{"formula": "ZrSiO4", "sg": "I41/amd", "case": "Sb substituting for Si, 1 in 6", "xc": "DFT-r2SCAN", "lattice constant a [Å]": 6.665, "lattice constant c [Å]": 6.166, "mean distance from the doped site to its 4 nearest neighbours [Å]": 1.919, "change in volume per atom [%]": 4.242}
{"formula": "rhombohedral C4 N1 O3 Ti8", "sg": "R-3m", "xc": "SevenNet-l3i5 (machine-learned potential)", "elastic constant C44 [GPa]": 104.0, "Poisson's ratio (Hill average)": 0.282}
{"formula": "tetragonal Ag1 Al1 Au14", "sg": "P4/mmm", "case": "neutral Ag antisite on the Au site (site 4 of 5), 32-atom cell, from the pure elements", "xc": "TM", "remark": "doubtful: it includes the strain energy of another functional's geometry", "formation energy [eV]": -0.03}
{"formula": "monoclinic Ge1 Mn1 Ni4", "sg": "C2/m", "xc": "DFT-PBEsol", "density of states within about 0.2 eV of the Fermi level [states/eV per atom]": 0.851, "spin polarisation near the Fermi level [%]": 12.95, "shear modulus (Hill average) [GPa]": 74.78, "Young's modulus (Hill average) [GPa]": 199.5, "largest spin moment on one atom [μB]": 2.759, "Poisson's ratio (Hill average)": 0.334}
{"formula": "monoclinic Cu1 Ir1 S2", "sg": "C2/m", "xc": "DFT-HSE06", "calculated band gap [eV]": 1.39}
{"formula": "monoclinic As1 Sc4 Se2 Te2", "sg": "C2/m", "xc": "DFT-r2SCAN", "formation energy [eV/atom]": -1.59}
{"formula": "monoclinic Ba1 Sr3 Zn2", "sg": "C2/m", "case": "(110)-oriented surface, 12.8 Å film", "xc": "DFT-HSE06", "calculated band gap [eV]": 0.00}
{"formula": "orthorhombic Cu2 O3 Sr1", "sg": "Cmmm", "case": "N atom occupying an O lattice site (3-fold site), 1 in 18", "xc": "r²SCAN+rVV10", "density of states within about 0.4 eV of the Fermi level [states/eV per atom]": 0.323}
{"formula": "tetragonal Al6 Pt1 Sr1", "sg": "P4/mmm", "case": "neutral H at an interstitial site, 32-atom cell", "xc": "DFT-r2SCAN", "density of states within about 0.4 eV of the Fermi level [states/eV per atom]": 0.260}
{"formula": "CaRuP", "case": "(100) film, about 12 Å thick (on the ordered crystal's own axes), with Sr for the outermost Ca", "xc": "DFT-HSE06", "density of states within about 0.2 eV of the Fermi level [states/eV per atom]": 0.563}
{"formula": "Sr6N2OF3", "sg": "C2/m", "xc": "DFT-r2SCAN", "lattice constant a [Å]": 6.479, "lattice constant b [Å]": 11.26, "lattice constant c [Å]": 6.494}
{"formula": "tetragonal Cu8 Ge1", "sg": "I4/mmm", "case": "(100)-oriented surface, 11.4 Å film", "xc": "r²SCAN+SOC", "remark": "doubtful: it includes the strain energy of another functional's geometry", "surface energy [J/m2]": 1.62}
{"formula": "cubic Cu1 Mg1 Ni1 Sc1", "sg": "F-43m", "case": "(110)-oriented surface, 8.8 Å film", "xc": "DFT-HSE06", "density of states within about 0.2 eV of the Fermi level [states/eV per atom]": 0.494}
{"formula": "AuCu3", "sg": "I4/mmm", "case": "neutral Cu vacancy (site 1 of 2), 32-atom cell", "xc": "BEEF-vdW", "density of states within about 0.4 eV of the Fermi level [states/eV per atom]": 0.298}
{"formula": "In1 Mg2 N1", "case": "(11-20)-oriented film, about 8 Å thick (on the ordered crystal's own axes), with Sc for the outermost In", "xc": "DFT-PBEsol", "work function [eV]": 3.62}
{"formula": "trigonal Ag2 Al1 Y3", "sg": "P-3m1", "case": "(10-10)-oriented surface, 17.5 Å film", "xc": "rev-vdW-DF2", "work function [eV]": 3.30}
{"formula": "Heusler MgNi2In", "case": "(110)-oriented surface, 6.5 Å film", "xc": "DFT (LDA)", "density of states within about 0.2 eV of the Fermi level [states/eV per atom]": 0.637}
{"formula": "monoclinic GaTaO4 (gallium orthotantalate)", "sg": "C2/m", "case": "(100)-oriented surface, 6.0 Å film", "xc": "DFT-r2SCAN", "electron affinity [eV]": 2.80}
{"formula": "monoclinic Cs2 Mo1 O2 S2", "sg": "C2/c", "case": "(001)-oriented surface, 4.4 Å film", "xc": "DFT-HSE06", "mean distance to the nearest neighbour [Å]": 2.260, "distance between the film's outermost nuclei [Å]": 3.328, "shortest distance between two atoms [Å]": 1.742}
{"formula": "clinopyroxene LiFeSi2O6", "sg": "C2/c", "xc": "DFT-HSE06", "remark": "not the ground state", "magnetic moment [μB/atom]": 0.50}
{"formula": "monoclinic O6 Pb1 Sn1 Sr2", "sg": "P21/c", "xc": "PBEsol+D3(BJ)", "calculated smallest direct gap [eV]": 1.381}
{"formula": "rhombohedral Ba1 In1 Rh2", "sg": "R-3m", "case": "(11-20)-oriented surface, 9.2 Å film", "xc": "vdW-DF3-opt2", "density of states within about 0.2 eV of the Fermi level [states/eV per atom]": 0.707}
{"formula": "monoclinic Al3 Ga1 In1 P5", "sg": "Cm", "case": "neutral Ga interstitial, 30-atom cell, from the pure elements", "xc": "PET-OMat-S (machine-learned potential)", "formation energy [eV]": 2.62}
{"formula": "hexagonal Cu1 Ge1 Ti1", "sg": "P63mc", "xc": "DFT-HSE06", "calculated band gap [eV]": 0.00}
{"formula": "pyrite-type PdN2", "sg": "Pa-3", "case": "neutral N interstitial, 48-atom cell, Pd-rich", "xc": "DFT-r2SCAN", "formation energy [eV]": 2.81}
{"formula": "MnSnSe4", "sg": "P2/m", "case": "sheet, 2 layers", "xc": "DFT-r2SCAN", "magnetic moment [μB/atom]": 0.50}
{"formula": "rhombohedral Al3 Ga1 P1 Sb3", "sg": "R3m", "case": "neutral Ga vacancy, 32-atom cell, from the pure elements", "xc": "DFT-PBEsol", "formation energy [eV]": 2.95}
{"formula": "tetragonal Ge2 Ir1 Mo2 Ni1", "sg": "P-4m2", "xc": "BLYP", "density of states within about 0.2 eV of the Fermi level [states/eV per atom]": 1.128}
{"formula": "L21 FeCo2Ga", "case": "Ir atom occupying a Co lattice site, 1 in 16", "xc": "DFT (LDA)", "density of states within about 0.4 eV of the Fermi level [states/eV per atom]": 0.761, "spin polarisation near the Fermi level [%]": -39.70, "net spin moment of the cell [μB]": 39.26, "largest spin moment on one atom [μB]": 2.690}
{"formula": "rhombohedral Co1 Cu2 Ni1", "sg": "R3m", "case": "(11-20)-oriented surface, 6.2 Å film", "xc": "DFT-PBEsol", "work function [eV]": 4.56}
{"formula": "tetragonal Be1 Mn1 Se2", "sg": "P-4m2", "xc": "DFT-PBEsol", "bulk modulus [GPa]": 66}
{"formula": "hexagonal As1 Mn1 Nb1", "sg": "P-62m", "case": "(10-10)-oriented surface, 22.3 Å film", "xc": "PET-OMat-S (machine-learned potential)", "remark": "not the ground state", "surface energy [J/m2]": 1.75}